Simulation summary

Q: What does r2SCAN ΔSCF on r2SCAN+rVV10 geometries give for a C atom (in a molecule with no bond to the surface; bonded to 2 O and C) of intact adsorbed EtCOOH on α-cristobalite SiO2(101) slab with single (Q3) silanols at a coverage of 4.9 nm⁻² (surface concentration Γ = 0.61 nm⁻²) (remark: its lab check passed, but had no case like this)?
A: The core-level C 1s binding energy (from the vacuum level of the adsorbate-free surface, calibrated to one measured line) is 294.88 eV.

Task: estimate the r2SCAN ΔSCF on r2SCAN+rVV10 geometries result for a C atom (in C8H13HfO; bonded to 3 H and O) of the adsorbed product of the step O-H* + Hf(MeCp)2Me(OMe) → O-Hf(MeCp)Me(OMe)* + MeCpH on HfO2(-111) (monoclinic, hydroxylated, 2.3 terminal OH nm⁻² + 2.3 bridging OH nm⁻²) (surface concentration Γ = 0.76 nm⁻²) (remark: its lab check passed, but had no case like this; the product may have lower forms).
Answer: core-level C 1s binding energy (from the vacuum level of the adsorbate-free surface, calibrated to one measured line) 291.35 eV